Q: What does RPBE-D3//r2SCAN+rVV10 give for Ta(NtBu)(NEt2)3 adsorbed on hydroxylated rutile SnO2(110), with 4.7 terminal OH and 4.7 bridging OH per nm² (coverage 0.58 per nm², reacted: TaC16H40N4 (with H from the surface, on O)) (remark: not checked against measurements; depends on the slab's thickness; other products may be lower)?
A: The reactive adsorption energy from the gas (negative if exothermic) is -1.82 eV.

Task: estimate the rev-vdW-DF2 result for the reaction AlH(Me-amd)* → AlH* + Me-amd* on Al-terminated NiAl(100) (Me-amd: N,N'-dimethylacetamidinate) (remark: this method puts whole depositions too far uphill).
Answer: reaction energy (each species adsorbed separately) -0.22 eV

Q: What does LAK on r2SCAN geometries give for an O atom (bonded to 3 In and 1 Ga; 3.69 Å from the defect) at interstitial H (charge -1; as H on metal; nearest metals Ga at 1.7 Å, Zn at 2.2 Å, In at 2.2 Å, Zn at 2.8 Å and In at 3.1 Å) in a-InGaZnO (In:Ga:Zn = 1:1:2) (remark: such values missed their lab check; a learned potential made the glass; usually not the lowest form at this charge)?
A: The quadrupole coupling C_Q of ¹⁷O is 1.53 MHz.

Task: estimate the PBEsol on r2SCAN geometries result for amorphous La2Si2O7 with one added Ag atom (defect charge 0, energetically preferred site of each cell, arithmetic mean over cells) (remark: not checked against measurements; a learned potential made the glass; the glass settled further in some cells).
Answer: solution energy (against bulk Ag) 2.60 eV and solution energy (against a free Ag atom) -0.49 eV

Q: What does r2SCAN give for an O atom (bonded to 2 In and 1 Ga; 3.94 Å from the defect) at interstitial H (charge +1; as a hydroxyl; nearest metals Ga at 2.4 Å, In at 2.6 Å, In at 2.7 Å, In at 2.9 Å and In at 3.1 Å) in amorphous In-Ga-O with In:Ga = 3:1 (remark: not checked against measurements; a learned potential made the glass; without the cell's charged background, about 0.2 eV higher per unit of positive charge; with the core hole its sign may differ)?
A: The initial-state O 1s binding-energy shift (relative to its element's mean in the defect-free film) is -0.05 eV and the initial-state O 1s binding-energy shift (relative to the same atom without the defect) is 0.06 eV.

Q: What does HSE06 give for a Zr–Sc defect pair (Zr_Al–Sc_Al) in AlN (aluminum nitride) (charge -1, spin 1, about Cs symmetry, nucleus: Al with 4 N at 1.80 to 1.91 Å, 3.2 Å from the atom with the most spin, mean of 2 alike) (remark: the isotropic part lacks core polarization)?
A: The isotropic ²⁷Al hyperfine coupling a is 11.3 MHz and the axial ²⁷Al hyperfine coupling b (A∥ = a + 2b) is 0.71 MHz.

Task: estimate the DD-PBE0 on HSE06 geometries result for Ga substituting for Mg in MgO (magnesium oxide) (charge 0, spin 1/2, about Oh symmetry, nucleus: O with 5 Mg at 2.06 to 2.11 Å and 1 Ga at 2.19 Å, 2.19 Å from the atom with the most spin, mean of 6 alike) (remark: this charge is never the stable one).
Answer: isotropic ¹⁷O hyperfine coupling a -127 MHz, axial ¹⁷O hyperfine coupling b (A∥ = a + 2b) -11.2 MHz, quadrupole coupling eQVzz/h of ¹⁷O -1.04 MHz and net spin on the atom (in its Voronoi cell) 0.077 electrons

Q: What does rev-vdW-DF2 give for the band of the bend of OH bonded to In and Zn (mixed with the Ga-O stretch of O bonded to Ga and Si; the lower in wavenumber of 2 such; one mode per cell) at the reacting site after the step O-H* + O-SiH2(NHtBu)* → (O)2SiH2* + tBuNH2 (earlier: SiH2(NHtBu)2 binds at O-H and loses NHtBu as tBuNH2) on InGaZnO4 (amorphous, surface OH: 6.9 nm⁻²) (simulation cell of 1.2 nm²) (remark: such values missed their lab check in r2SCAN+rVV10; one small patch, and a learned potential made the glass; the product may have lower forms; less sure, as it couples to atoms that were held)?
A: The harmonic wavenumber is 591 cm-1.

Task: estimate the HSE06 on r2SCAN geometries result for a Ga atom (bonded to 4 O at 1.82 to 1.89 Å) in amorphous In-Ga-O with In:Ga = 1:2 (defect-free, melt-quenched sample 5) (remark: such values missed their lab check; a learned potential made the glass).
Answer: quadrupole coupling C_Q of ⁷¹Ga -15.9 MHz

Q: What does B3LYP-D4/C-PCM give for the third transition state in the aqueous oxidation of the Ge-Si bond of GeH(OH)2-SiH3 (a cluster model of SiGe) by H2SO5 (3 further explicit waters, etchant at 1 mol/L, its parts already together, multistep oxidation; at this point: Ge-O forms, O-O breaks and 3 H transfers)?
A: The Ge-Si distance (bond to the leaving group) is 3.146 Å, the magnitude of the imaginary frequency is 398 cm-1, the Ge-O distance (forming bond) is 2.513 Å and the angle between the forming bond and the bond to the leaving group is 33 degrees.

Task: estimate the r2SCAN on HSE06 geometries result for a Ta–Sc defect pair (Ta_Hf–Sc_Hf) in HfZrO4 (HZO) (space group Pc) (polar orthorhombic phase, Hf and Zr in alternate (001) planes, charge -1, spin 1/2, about C1 symmetry, nucleus: Sc with 7 O at 2.07 to 2.39 Å, part of the defect, 3.52 Å from the atom with the most spin).
Answer: net spin on the atom (in its Voronoi cell) 0.002 electrons

Q: What does r2SCAN give for an O atom (bonded to 1 In, 1 Ga and 1 Zn at 1.85 to 2.27 Å) in a-InGaZnO (In:Ga:Zn = 1:2:1) (defect-free, melt-quenched sample 6) (remark: such values missed their lab check; a learned potential made the glass)?
A: The quadrupole coupling C_Q of ¹⁷O is 5.32 MHz and the field-gradient asymmetry η is 0.88.

Q: What does RPBE//r2SCAN+rVV10 give for the reaction Mg(CF3COO)* + F* → Mg vacancy + MgF(CF3COO)(g) at a top Mg atom (originally bonded to 5 F) on (110) facet of MgF2 (cell area 1.58 nm²) (remark: not checked against measurements)?
A: The desorption energy of the etch product is 3.93 eV.

Q: What does r2SCAN give for a S–Be defect pair (S_O–Be_Ga) in β-gallium oxide (most stable configuration of each charge state) (remark: not checked against measurements)?
A: The relaxation volume (charge +3, Fermi level at the valence band top) is 9.3 Å³, the relaxation volume (charge +3, Fermi level at the conduction band bottom) is 30.9 Å³, the slope of the formation energy with tensile biaxial strain in the (001) plane (charge +3, Fermi level at the valence band top) is 58 meV/% and the slope of the formation energy with tensile strain under uniaxial stress along [100] (charge +3, Fermi level at the valence band top) is 108 meV/%.

Q: What does r2SCAN give for Al3Sc (scandium trialuminide) (space group Pm-3m) (L1_2, strain applied along the (100) plane normal, no lateral relaxation)?
A: The distance between the Al-Al neighbours that the load stretches most (at 0% tensile strain) is 2.887 Å, the distance between the Al-Al neighbours that the load stretches most (at 1.2% tensile strain) is 2.904 Å, the distance between the Al-Al neighbours that the load stretches most (at 3% tensile strain) is 2.931 Å, the distance between the Al-Al neighbours that the load stretches most (at 6% tensile strain) is 2.975 Å, the distance between the Al-Al neighbours that the load stretches most (at 9% tensile strain) is 3.020 Å and the distance between the Al-Al neighbours that the load stretches most (at 12% tensile strain) is 3.065 Å.

Task: estimate the HISS result for a V_S–2F complex near the a-HfO2/monolayer MoS2 interface (distance to interface 1 = 1.5 Å, in 1L-MoS2) (remark: one site in one model; not checked against measurements).
Answer: binding energy (positive if bound) relative to 2 free F atoms (charge 0 before and after) 8.31 eV, binding energy (positive if bound) relative to 2 free F atoms (charge -2 before and after) 7.85 eV, binding energy (positive if bound) relative to 2 free F atoms (Fermi level at mid-gap of monolayer MoS2) 8.31 eV and binding energy (positive if bound) relative to 2 free F atoms (Fermi level at the CBM of monolayer MoS2) 7.94 eV